First-principles data

Q: What does vdW-DF-C09 give for the (0001) surface of Cr3N2 (R-3c) (4.7 Å film)?
A: The work function is 5.63 eV.

Task: estimate the r2SCAN result for a neutral Mo vacancy (3-fold site) in TaNbMo2C3 (R3m) (28-atom cell).
Answer: mean density of states in a window of roughly ±0.4 eV centred on E_F 0.376 states/eV per atom

Task: estimate the r2SCAN+rVV10 result for Ca₂Y₄Ag₃ (Amm2) (remark: doubtful: it includes the strain energy of another functional's geometry).
Answer: ΔE_f -0.13 eV per atom

Task: estimate the PBEsol result for Pb_Ga in ZrAuGa (Pnma) (sublattice concentration 1/8).
Answer: energy of substitution 1.68 eV

Task: estimate the PBEsol+DMFT result for NbVFe2 (P4/mmm).
Answer: largest long-lived d-shell local moment in the paramagnetic state 0.850 μ_B and largest equal-time local magnetic moment of any d shell 1.925 μ_B

Task: estimate the r2SCAN result for Mn substituting for Ni (site 1 of 2) in BaNi4O8 (R-3m) (1 in 8) (remark: doubtful: it includes the strain energy of another functional's geometry).
Answer: energy of substitution -3.63 eV

Task: estimate the r2SCAN result for ScCoH₃ (Cmcm) (remark: without LO-TO splitting).
Answer: ω_max(Γ) 1802 cm^-1

Q: What does rVV10 give for a SrSnTeO₆(112̄0) slab (P312) (film 5.3 angstroms in thickness)?
A: The EA is 4.28 eV.